Calculated properties

Within TM, a V<sub>P</sub><sup>0</sup> center in KBPO<sub>4</sub>F (space group Cc) (calculated in a cell of 48 atoms) is found to have a net spin moment of the cell of 1.002 μB and a largest spin moment on one atom of 0.685 μB. Within DFT-PBEsol, a neutral O vacancy (next to 5 Li and 1 Np) in Li4NpO5 (space group I4/m) (30-atom cell) is found to have a net spin moment of the cell of 5 μB. A V<sub>Pd</sub><sup>0</sup> center in PdRbCsS<sub>2</sub> (space group Imm2) (calculated in a cell of 35 atoms) was studied in DFT (r2SCAN), where its net spin moment of the cell equals 2 μB and its largest spin moment on one atom equals 0.330 μB. Within hybrid DFT (HSE06), a Sb<sub>Se</sub> center in Pb<sub>2</sub>MgS<sub>2</sub>Se (space group I4/mmm) (1/5 substitution) (remark: doubtful) is found to have a net spin moment of the cell of 1 μB.